DFT results

Au in Fm-3m, S on Au's site at the intrinsic stacking fault on (111); r2SCAN (VASP) (remark: this method missed its lab check; a lower structure may be missing); change in fault energy per 1% of sites, estimated for a dilute random solid solution: -7.7 mJ/m²